## TiSi2 in Cmcm, dissolved Ru, rich limits set by the pure elements or spontaneous vacancies, ignoring other compounds
PBEsol on r2SCAN geometries results
remark: not checked against measurements
activation energy for interstitial diffusion at equilibrium under Ti-rich conditions, referenced to the most stable site: 5.19 eV
activation energy for interstitial diffusion at equilibrium under Si-rich conditions, referenced to the most stable site: 4.37 eV

## cobalt disilicide (CoSi2) in Fm-3m, #225, Ir impurity, rich limits set by the pure elements or spontaneous vacancies, ignoring other compounds
PBEsol on r2SCAN geometries results
remark: not checked against measurements
activation energy for interstitial diffusion at equilibrium under Co-rich conditions, referenced to the most stable site: 2.99 eV
activation energy for interstitial diffusion at equilibrium under Si-rich conditions, referenced to the most stable site: 3.76 eV

## molybdenum mononitride (MoN) in Pnma, #62, Cd impurity, rich limits set by the pure elements or spontaneous vacancies, ignoring other compounds
PBEsol on r2SCAN geometries results
remark: not checked against measurements; the perfect host can distort, which makes this less sure; this route is in doubt
activation energy for interstitial diffusion at equilibrium under Mo-rich conditions, referenced to the most stable site: 10.45 eV
activation energy for interstitial diffusion at equilibrium under N-rich conditions, referenced to the most stable site: 11.52 eV

## dimolybdenum carbide (Mo2C) in Pbcn, #60, Pt impurity, rich limits set by the pure elements or spontaneous vacancies, ignoring other compounds
r²SCAN results
remark: not checked against measurements; a lower, disordered structure isn't counted; this route is in doubt
activation energy for interstitial diffusion at equilibrium under Mo-rich conditions, referenced to the most stable site: 4.80 eV
activation energy for interstitial diffusion at equilibrium under C-rich conditions, referenced to the most stable site: 5.06 eV

## tantalum carbide (TaC) in Fm-3m, #225, In impurity, rich limits set by the pure elements or spontaneous vacancies, ignoring other compounds
RPBE on r2SCAN geometries results
remark: not checked against measurements
activation energy for interstitial diffusion at equilibrium under Ta-rich conditions, referenced to the most stable site: 11.65 eV
activation energy for interstitial diffusion at equilibrium under C-rich conditions, referenced to the most stable site: 12.06 eV

## titanium monosilicide (TiSi) in Pnma, #62, Au impurity, rich limits set by the pure elements or spontaneous vacancies, ignoring other compounds
PBEsol on r2SCAN geometries results
remark: not checked against measurements
activation energy for interstitial diffusion at equilibrium under Ti-rich conditions, referenced to the most stable site: 6.37 eV
activation energy for interstitial diffusion at equilibrium under Si-rich conditions, referenced to the most stable site: 4.77 eV

## NbC in Fm-3m, dissolved Cd, rich limits set by the pure elements or spontaneous vacancies, ignoring other compounds
optB86b-vdW on r2SCAN geometries results
remark: not checked against measurements; this route is in doubt
activation energy for interstitial diffusion at equilibrium under Nb-rich conditions, referenced to the most stable site: 9.23 eV
activation energy for interstitial diffusion at equilibrium under C-rich conditions, referenced to the most stable site: 9.35 eV

## palladium silicide (Pd2Si) in P-62m, #189, Mn impurity, rich limits set by the pure elements or spontaneous vacancies, ignoring other compounds
optB86b-vdW on r2SCAN geometries results
remark: not checked against measurements
activation energy for interstitial diffusion at equilibrium under Pd-rich conditions, referenced to the most stable site: 4.25 eV
activation energy for interstitial diffusion at equilibrium under Si-rich conditions, referenced to the most stable site: 3.86 eV

## niobium (Nb) in Im-3m, #229, Rh impurity
optB86b-vdW on r2SCAN geometries results
remark: the same calculation in r2SCAN missed its lab check
activation energy for interstitial diffusion at equilibrium, referenced to the most stable site: 3.62 eV

## niobium nitride (NbN) in P-6m2, #187, Be impurity, rich limits set by the pure elements or spontaneous vacancies, ignoring other compounds
PBEsol on r2SCAN geometries results
remark: not checked against measurements
activation energy for interstitial diffusion at equilibrium under Nb-rich conditions, referenced to the most stable site: 4.85 eV
activation energy for interstitial diffusion at equilibrium under N-rich conditions, referenced to the most stable site: 6.24 eV

## hafnium nitride (HfN) in Fm-3m, #225, In impurity, rich limits set by the pure elements or spontaneous vacancies, ignoring other compounds
PBEsol on r2SCAN geometries results
remark: not checked against measurements
activation energy for interstitial diffusion at equilibrium under Hf-rich conditions, referenced to the most stable site: 11.23 eV
activation energy for interstitial diffusion at equilibrium under N-rich conditions, referenced to the most stable site: 13.13 eV

## molybdenum disilicide (MoSi2) in I4/mmm, #139, Be impurity, rich limits set by the pure elements or spontaneous vacancies, ignoring other compounds
RPBE on r2SCAN geometries results
remark: not checked against measurements; may not be converged with the cell's size; this route is in doubt
activation energy for interstitial diffusion at equilibrium under Mo-rich conditions, referenced to the most stable site: 5.03 eV
activation energy for interstitial diffusion at equilibrium under Si-rich conditions, referenced to the most stable site: 4.34 eV

## niobium disilicide (NbSi2) in P6222, #180, Mo impurity, rich limits set by the pure elements or spontaneous vacancies, ignoring other compounds
r²SCAN results
remark: not checked against measurements
activation energy for interstitial diffusion at equilibrium under Nb-rich conditions, referenced to the most stable site: 5.07 eV
activation energy for interstitial diffusion at equilibrium under Si-rich conditions, referenced to the most stable site: 6.67 eV

## nickel disilicide (NiSi2) in Fm-3m, #225, Ag impurity, rich limits set by the pure elements or spontaneous vacancies, ignoring other compounds
optB86b-vdW on r2SCAN geometries results
remark: not checked against measurements
activation energy for interstitial diffusion at equilibrium under Ni-rich conditions, referenced to the most stable site: 5.02 eV
activation energy for interstitial diffusion at equilibrium under Si-rich conditions, referenced to the most stable site: 4.52 eV

## Ta4N5 in I4/m, dissolved Os, rich limits set by the pure elements or spontaneous vacancies, ignoring other compounds
r²SCAN results
remark: not checked against measurements
activation energy for interstitial diffusion at equilibrium under Ta-rich conditions, referenced to the most stable site: 5.70 eV
activation energy for interstitial diffusion at equilibrium under N-rich conditions, referenced to the most stable site: 6.03 eV

## TiB2 in P6/mmm, dissolved Mg, rich limits set by the pure elements or spontaneous vacancies, ignoring other compounds
r²SCAN results
remark: not checked against measurements; may not be converged with the cell's size; this route is in doubt
activation energy for interstitial diffusion at equilibrium under Ti-rich conditions, referenced to the most stable site: 9.46 eV
activation energy for interstitial diffusion at equilibrium under B-rich conditions, referenced to the most stable site: 12.82 eV